{"compound": "MnPt2O6", "space_group": "Pnnm", "method": "r2SCAN+U", "net magnetic moment μ [μB per atom]": 0.33}